BaTaP2 (R-3m) was studied in DFT-PBEsol, where its bulk modulus equals 93 GPa. Within DFT-PBEsol, Rh3Co (Pm-3m) (uniaxial strain ∥ [110]: -1.5%) is found to have a μ_orb of the most magnetic element of 0.083 μB, an E_strained − E_unstrained of 3.901 meV per atom and a σ (uniaxial, tension positive) of -6.187 GPa. Within MACE-MPA-0 (machine-learned potential), Sr2ScNbO6 (C2/m) (remark: without LO-TO splitting) is found to have a highest Γ-point phonon frequency of 763 cm⁻¹. Within DFT-PBEsol, ZrPtAl (P-62m) (-2% uniaxial strain along [1-100]) (remark: doubtful: the average over energy may be far from the value at the Fermi level itself, and can even change the other way) is found to have a N(E) within ~0.2 eV of E_F of 0.685 states/eV per atom. Within DFT-HSE06, NiPtTe10 (C2/m) (ε_biax = +1% in the (001) plane) is found to have a N(E) within ~0.4 eV of E_F of 0.307 states/eV per atom. Within DFT-r2SCAN, PtFePdNi (P2/m) (remark: without LO-TO splitting) is found to have a highest Γ-point phonon frequency of 257 cm⁻¹. Mg3P2O8 (Cmce) ((001)-plane biaxial strain: +2%, cell clamped out of plane) was studied in DFT-HSE06, where its theoretical direct band gap equals 7.088 eV. Within CAM-B3LYP, BaYSe2H (P4/mmm) (using the BaYSe2F cell parameters) is found to have a theoretical energy band gap of 5.25 eV.